| crystal | case | functional | remark | result |
|---|---|---|---|---|
| organosilicate glass (SiCOH) with two methyl groups to three Si (modelled as Si27C18O45H54) | reaction Si-O + H2 → Si-H + H-O of one molecule with one Si-O bond, at one 1.63 Å bond picked for a low product, with the attacked Si bonded to 3 O and 1 C, and the leaving O to 2 Si at an angle of 140° to the bond | PBE0-D3(BJ) on r2SCAN+rVV10 geometries | the glass is a bond-switching model | calculated supercell bandgap at the Γ point prior to insertion of the molecule 7.88 eV; calculated band gap Eg of the simulation cell (Γ point, pre-reactive complex) 7.97 eV; calculated gamma-point energy gap of the simulation cell at the TS geometry 6.86 eV; calculated Γ-point band gap of the product supercell 7.96 eV |
| BSG (Si₃₀B₈O₇₂, B:Si = 4:15) | reaction Si-O + HF → Si-F + H-O of one molecule with one Si-O bond, at one 1.63 Å bond picked as typical, with the attacked Si bonded to 4 O, and the leaving O to 2 Si at an angle of 126° to the bond | PBE0-D3(BJ) on r2SCAN+rVV10 geometries | the glass is a bond-switching model; the highest of 2 saddles | calculated gamma-point energy gap of the simulation cell at the TS geometry 8.14 eV |
| amorphous InGaZnO₄ network | reaction Ga-O + H2 → Ga-H + H-O of one molecule with one Ga-O bond, at one 1.89 Å bond picked for a low transition state, with the attacked Ga bonded to 5 O, and the leaving O to 2 Ga and 1 Zn at angles of 96° and 149° to the bond | r2SCAN+rVV10 | a learned potential made the glass; reducing the cations instead may be far more favourable; the attacked bond doesn't fully break | calculated gamma-point energy gap of the simulation cell at the TS geometry 1.55 eV; calculated Γ-point band gap of the product supercell 1.56 eV |
| amorphous Al₂SiO₅ network | reaction Al-O + H2O → Al-OH + H-O of one molecule with one Al-O bond, at one 1.8 Å bond picked as typical, with the attacked Al bonded to 4 O, and the leaving O to 3 Al at angles of 123° and 127° to the bond | PBE0-D3(BJ) on r2SCAN+rVV10 geometries | a learned potential made the glass | calculated supercell bandgap at the Γ point prior to insertion of the molecule 6.47 eV; calculated band gap Eg of the simulation cell (Γ point, pre-reactive complex) 6.56 eV |
| amorphous hydrogenated silicon carbide (a-SiC:H) containing 42 at.% hydrogen (Si₄₀C₄₄H₆₀ model) | reaction Si-C + HF → Si-F + H-C of one molecule with one Si-C bond, at one 1.92 Å bond picked as typical, with the attacked Si bonded to 4 C, and the leaving C to 2 H and 2 Si at angles of 103°, 109° and 120° to the bond | PBE0-D3(BJ) on r2SCAN+rVV10 geometries | the glass is a bond-switching model; the highest of 2 saddles | calculated gamma-point energy gap of the simulation cell at the TS geometry 3.56 eV |
| amorphous SrTiO₃ network | reaction Sr-O + H2O → Sr-OH + H-O of one molecule with one Sr-O bond, at one 2.76 Å bond picked for a low transition state, with the attacked Sr bonded to 7 O, and the leaving O to 2 Ti and 2 Sr at angles of 93°, 95° and 135° to the bond | PBE0-D3(BJ) on r2SCAN+rVV10 geometries | a learned potential made the glass; the attacked bond doesn't fully break | calculated gamma-point energy gap of the simulation cell at the TS geometry 5.45 eV; calculated Γ-point band gap of the product supercell 5.42 eV |
| amorphous HfO2 | reaction Hf-O + HCl → Hf-Cl + H-O of one molecule with one Hf-O bond, at one 2.12 Å bond picked as typical, with the attacked Hf bonded to 7 O, and the leaving O to 4 Hf at angles of 97°, 103° and 104° to the bond | PBE0-D3(BJ) on r2SCAN+rVV10 geometries | a learned potential made the glass | calculated supercell bandgap at the Γ point prior to insertion of the molecule 6.33 eV |
| amorphous Al₂O₃ network | reaction Al-O + H2S → Al-SH + H-O of one molecule with one Al-O bond, at one 1.75 Å bond picked as typical, with the attacked Al bonded to 4 O, and the leaving O to 3 Al at angles of 123° and 132° to the bond | PBE0-D3(BJ) on r2SCAN+rVV10 geometries | a learned potential made the glass; the attacked bond doesn't fully break | calculated gamma-point energy gap of the simulation cell at the TS geometry 5.02 eV; calculated Γ-point band gap of the product supercell 5.01 eV |
| amorphous Hf₂Si₂O₅N₂ network | reaction Si-O + H2O → Si-OH + H-O of one molecule with one Si-O bond, at one 1.59 Å bond picked as typical, with the attacked Si bonded to 3 O and 1 N, and the leaving O to 2 Si at an angle of 171° to the bond | PBE0-D3(BJ) on r2SCAN+rVV10 geometries | a learned potential made the glass | calculated supercell bandgap at the Γ point prior to insertion of the molecule 4.85 eV; calculated band gap Eg of the simulation cell (Γ point, pre-reactive complex) 4.90 eV |
| CH₂-bridged OSG (SiCOH) with CH₂ at 25% of the bridging sites (modeled as Si₃₂C₁₆O₄₈H₃₂) | reaction Si-O + H2 → Si-H + H-O of one molecule with one Si-O bond, at one 1.62 Å bond picked for a low product, with the attacked Si bonded to 4 O, and the leaving O to 2 Si at an angle of 162° to the bond | PBE0-D3(BJ) on r2SCAN+rVV10 geometries | the glass is a bond-switching model | calculated supercell bandgap at the Γ point prior to insertion of the molecule 7.01 eV; calculated band gap Eg of the simulation cell (Γ point, pre-reactive complex) 7.06 eV; calculated gamma-point energy gap of the simulation cell at the TS geometry 7.06 eV; calculated Γ-point band gap of the product supercell 7.06 eV |
| amorphous Si2N2O | reaction Si-O + H2O → Si-OH + H-O of one molecule with one Si-O bond, at one 1.61 Å bond picked as typical, with the attacked Si bonded to 3 O and 1 N, and the leaving O to 2 Si at an angle of 122° to the bond | r2SCAN+rVV10 | a learned potential made the glass; the attacked bond doesn't fully break | calculated gamma-point energy gap of the simulation cell at the TS geometry 4.15 eV; calculated Γ-point band gap of the product supercell 4.20 eV |
| amorphous Ga₂O₃ network | reaction Ga-O + H2O → Ga-OH + H-O of one molecule with one Ga-O bond, at one 1.79 Å bond picked for a low product, with the attacked Ga bonded to 4 O, and the leaving O to 2 Ga at an angle of 103° to the bond | PBE0-D3(BJ) on r2SCAN+rVV10 geometries | a learned potential made the glass; the attacked bond doesn't fully break | calculated gamma-point energy gap of the simulation cell at the TS geometry 4.46 eV; calculated Γ-point band gap of the product supercell 4.43 eV |
| amorphous AlN | reaction Al-N + NH3 → Al-NH2 + H-N of one molecule with one Al-N bond, at one 1.84 Å bond picked as typical, with the attacked Al bonded to 4 N, and the leaving N to 4 Al at angles of 85°, 126° and 129° to the bond | PBE0-D3(BJ) on r2SCAN+rVV10 geometries | a learned potential made the glass | calculated supercell bandgap at the Γ point prior to insertion of the molecule 4.45 eV; calculated band gap Eg of the simulation cell (Γ point, pre-reactive complex) 4.55 eV |
| Si₃₆O₇₅H₆ model of amorphous SiO₂ with a 1:6 OH-to-Si ratio | reaction Si-O + HCl → Si-Cl + H-O of one molecule with one Si-O bond, at one 1.59 Å bond picked as typical, with the attacked Si bonded to 4 O, and the leaving O to 2 Si at an angle of 172° to the bond | PBE0-D3(BJ) on r2SCAN+rVV10 geometries | the glass is a bond-switching model; the attacked bond doesn't fully break | calculated gamma-point energy gap of the simulation cell at the TS geometry 7.05 eV; calculated Γ-point band gap of the product supercell 7.52 eV |
| amorphous HfSiO4 | reaction Hf-O + H2 → Hf-H + H-O of one molecule with one Hf-O bond, at one 1.94 Å bond picked for a low transition state and for a low product, with the attacked Hf bonded to 7 O, and the leaving O to 2 Hf at an angle of 122° to the bond | PBE0-D3(BJ) on r2SCAN+rVV10 geometries | a learned potential made the glass; the attacked bond doesn't fully break | calculated gamma-point energy gap of the simulation cell at the TS geometry 6.90 eV; calculated Γ-point band gap of the product supercell 6.66 eV |
| amorphous Si₄₀O₇₀ cell representing SiOₓ at x = 1.75 | reaction Si-O + H2O → Si-OH + H-O of one molecule with one Si-O bond, at one 1.63 Å bond picked as typical, with the attacked Si bonded to 4 O, and the leaving O to 2 Si at an angle of 139° to the bond | PBE0-D3(BJ) on r2SCAN+rVV10 geometries | the glass is a bond-switching model | calculated supercell bandgap at the Γ point prior to insertion of the molecule 6.37 eV; calculated band gap Eg of the simulation cell (Γ point, pre-reactive complex) 6.37 eV; calculated Γ-point band gap of the product supercell 6.50 eV |
| amorphous MgSiO₃ network | reaction Mg-O + HF → Mg-F + H-O of one molecule with one Mg-O bond, at one 2.03 Å bond picked as typical, with the attacked Mg bonded to 5 O, and the leaving O to 1 Si and 2 Mg at angles of 121° and 124° to the bond | PBE0-D3(BJ) on r2SCAN+rVV10 geometries | a learned potential made the glass; the molecule falls apart with no barrier; the attacked bond doesn't fully break | calculated Γ-point band gap of the product supercell 6.33 eV |
| amorphous LaAlO₃ network | reaction La-O + NH3 → La-NH2 + H-O of one molecule with one La-O bond, at one 2.28 Å bond picked for a low transition state, with the attacked La bonded to 6 O, and the leaving O to 3 La at angles of 103° and 114° to the bond | PBE0-D3(BJ) on r2SCAN+rVV10 geometries | a learned potential made the glass; the attacked bond doesn't fully break | calculated gamma-point energy gap of the simulation cell at the TS geometry 6.03 eV; calculated Γ-point band gap of the product supercell 6.02 eV |
| amorphous Si₄₄O₆₆ cell representing SiOₓ at x = 1.5 | reaction Si-O + H2O → Si-OH + H-O of one molecule with one Si-O bond, at one 1.64 Å bond picked as typical, with the attacked Si bonded to 4 O, and the leaving O to 2 Si at an angle of 124° to the bond | PBE0-D3(BJ) on r2SCAN+rVV10 geometries | the glass is a bond-switching model; the highest of 2 saddles; a higher saddle may lie on the way | calculated gamma-point energy gap of the simulation cell at the TS geometry 4.94 eV |
| compacted amorphous SiO₂ | reaction Si-O + H2O → Si-OH + H-O of one molecule with one Si-O bond, at one 1.64 Å bond picked for a low product, with the attacked Si bonded to 4 O, and the leaving O to 2 Si at an angle of 123° to the bond | PBE0-D3(BJ) on r2SCAN+rVV10 geometries | the glass is a bond-switching model | calculated supercell bandgap at the Γ point prior to insertion of the molecule 8.34 eV; calculated band gap Eg of the simulation cell (Γ point, pre-reactive complex) 7.93 eV; calculated gamma-point energy gap of the simulation cell at the TS geometry 8.03 eV; calculated Γ-point band gap of the product supercell 8.22 eV |
| amorphous ZrO₂ network | reaction Zr-O + NH3 → Zr-NH2 + H-O of one molecule with one Zr-O bond, at one 2.03 Å bond picked for a low transition state, with the attacked Zr bonded to 7 O, and the leaving O to 3 Zr at angles of 106° and 110° to the bond | PBE0-D3(BJ) on r2SCAN+rVV10 geometries | a learned potential made the glass; the attacked bond doesn't fully break | calculated gamma-point energy gap of the simulation cell at the TS geometry 5.87 eV; calculated Γ-point band gap of the product supercell 5.88 eV |
| a-SiCN:H (21 at.% H, Si₄₆N₃₂C₂₆H₂₈) | reaction Si-H + NH3 → Si-NH2 + H2 of one molecule with one Si-H bond, at one 1.49 Å bond picked as typical, with the attacked Si bonded to 1 H, 1 N and 2 C, and the leaving H to 1 Si | PBE0-D3(BJ) on r2SCAN+rVV10 geometries | the glass is a bond-switching model; this glass's gap and easiest reactions may be those of defects; the highest of 2 saddles; a higher saddle may lie on the way | calculated gamma-point energy gap of the simulation cell at the TS geometry 3.93 eV |
| amorphous silicon nitride with excess silicon and 13 at.% incorporated H (SiN:H, simulated as Si₅₂N₅₆H₁₆) | reaction Si-Si + HF → Si-F + H-Si of one molecule with one Si-Si bond, at one 2.33 Å bond picked as typical, with the attacked Si bonded to 3 N and 1 Si, and the leaving Si to 2 N and 2 Si at angles of 102°, 111° and 134° to the bond | PBE0-D3(BJ) on r2SCAN+rVV10 geometries | the glass is a bond-switching model | calculated supercell bandgap at the Γ point prior to insertion of the molecule 3.99 eV; calculated band gap Eg of the simulation cell (Γ point, pre-reactive complex) 3.99 eV; calculated gamma-point energy gap of the simulation cell at the TS geometry 4.19 eV; calculated Γ-point band gap of the product supercell 4.09 eV |
| amorphous CaMgSi₂O₆ network | reaction Ca-O + H2O → Ca-OH + H-O of one molecule with one Ca-O bond, at one 2.56 Å bond picked as typical, with the attacked Ca bonded to 7 O, and the leaving O to 1 Si, 1 Mg and 2 Ca at angles of 92°, 93° and 96° to the bond | PBE0-D3(BJ) on r2SCAN+rVV10 geometries | a learned potential made the glass; the molecule falls apart with no barrier | calculated Γ-point band gap of the product supercell 6.57 eV |
| amorphous sp² network of BN | reaction B-N + NH3 → B-NH2 + H-N of one molecule with one B-N bond, at one 1.48 Å bond picked for a low transition state, with the attacked B bonded to 3 N, and the leaving N to 3 B at angles of 102° and 143° to the bond | PBE0-D3(BJ) on r2SCAN+rVV10 geometries | the glass is a bond-switching model; the highest of 2 saddles | calculated gamma-point energy gap of the simulation cell at the TS geometry 4.28 eV |
| amorphous TiO₂ network | reaction Ti-O + H2O → Ti-OH + H-O of one molecule with one Ti-O bond, at one 1.88 Å bond picked for a low transition state, with the attacked Ti bonded to 5 O, and the leaving O to 3 Ti at angles of 101° and 127° to the bond | PBE0-D3(BJ) on r2SCAN+rVV10 geometries | a learned potential made the glass; the attacked bond doesn't fully break | calculated gamma-point energy gap of the simulation cell at the TS geometry 5.00 eV; calculated Γ-point band gap of the product supercell 5.00 eV |
| amorphous ZrSiO₄ network | reaction Zr-O + H2O → Zr-OH + H-O of one molecule with one Zr-O bond, at one 1.99 Å bond picked as typical, with the attacked Zr bonded to 8 O, and the leaving O to 1 Si and 1 Zr at an angle of 160° to the bond | PBE0-D3(BJ) on r2SCAN+rVV10 geometries | a learned potential made the glass; the attacked bond doesn't fully break | calculated Γ-point band gap of the product supercell 5.94 eV |
| OSG (SiCOH) with one methyl group per Si atom (modeled as Si₂₂C₂₂O₃₃H₆₆) | reaction Si-O + HCl → Si-Cl + H-O of one molecule with one Si-O bond, at one 1.61 Å bond picked as typical, with the attacked Si bonded to 3 O and 1 C, and the leaving O to 2 Si at an angle of 149° to the bond | PBE0-D3(BJ) on r2SCAN+rVV10 geometries | the glass is a bond-switching model | calculated supercell bandgap at the Γ point prior to insertion of the molecule 7.60 eV; calculated band gap Eg of the simulation cell (Γ point, pre-reactive complex) 7.74 eV; calculated gamma-point energy gap of the simulation cell at the TS geometry 7.56 eV; calculated Γ-point band gap of the product supercell 7.54 eV |
| amorphous As₂Se₃ network | reaction As-As + H2O → As-OH + H-As of one molecule with one As-As bond, at one 2.55 Å bond picked as typical, with the attacked As bonded to 2 Se and 1 As, and the leaving As to 2 Se and 1 As at angles of 101° and 103° to the bond | PBE0-D3(BJ) on r2SCAN+rVV10 geometries | a learned potential made the glass | calculated supercell bandgap at the Γ point prior to insertion of the molecule 2.53 eV; calculated band gap Eg of the simulation cell (Γ point, pre-reactive complex) 2.51 eV |
| amorphous SiBCN with 8% H (modelled as Si28B24N54C8H10) | reaction Si-N + H2O → Si-OH + H-N of one molecule with one Si-N bond, at one 1.86 Å bond picked for a low transition state, with the attacked Si bonded to 3 N and 1 C, and the leaving N to 3 Si at angles of 107° and 119° to the bond | r2SCAN+rVV10 | the glass is a bond-switching model; this glass's gap and easiest reactions may be those of defects | calculated supercell bandgap at the Γ point prior to insertion of the molecule 2.74 eV; calculated band gap Eg of the simulation cell (Γ point, pre-reactive complex) 2.72 eV; calculated gamma-point energy gap of the simulation cell at the TS geometry 2.73 eV; calculated Γ-point band gap of the product supercell 2.79 eV |
| amorphous silicon oxyfluoride (SiOF) whose F atomic fraction is 7% (represented by Si₃₆F₈O₆₈) | reaction Si-O + H2O → Si-OH + H-O of one molecule with one Si-O bond, at one 1.63 Å bond picked for a low transition state and for a low product, with the attacked Si bonded to 4 O, and the leaving O to 2 Si at an angle of 123° to the bond | PBE0-D3(BJ) on r2SCAN+rVV10 geometries | the glass is a bond-switching model | calculated supercell bandgap at the Γ point prior to insertion of the molecule 8.41 eV; calculated band gap Eg of the simulation cell (Γ point, pre-reactive complex) 7.77 eV; calculated gamma-point energy gap of the simulation cell at the TS geometry 8.32 eV; calculated Γ-point band gap of the product supercell 8.26 eV |
| a-SiCN:H (39 at.% H, Si₃₆N₂₂C₂₈H₅₄) | reaction Si-H + H2S → Si-SH + H2 of one molecule with one Si-H bond, at one 1.49 Å bond picked as typical, with the attacked Si bonded to H at 1.49, N at 1.74, N at 1.75 and C at 1.88 Å, and the leaving H to 1 Si | PBE0-D3(BJ) on r2SCAN+rVV10 geometries | the glass is a bond-switching model | calculated supercell bandgap at the Γ point prior to insertion of the molecule 5.67 eV; calculated band gap Eg of the simulation cell (Γ point, pre-reactive complex) 5.67 eV; calculated gamma-point energy gap of the simulation cell at the TS geometry 4.76 eV; calculated Γ-point band gap of the product supercell 5.54 eV |